First-principles data

We ran r2SCAN on rhombohedral S3Zr2 (11-20) [#148] (thickness t = 6.1 Å) and found that its mean distance to the nearest neighbour is 2.485 Å, its distance between the film's outermost nuclei is 4.576 Å and its shortest distance between two atoms is 2.446 Å.